We ran HSE on Hg4 Mg1 S1 Se3 Te1 (Pm, #6) (remark: doubtful: it includes the strain energy of another functional's geometry) and found that its energy of mixing from MgHg4SSe4 and MgHg4STe4 in the R3m structure is 10.79 meV/atom.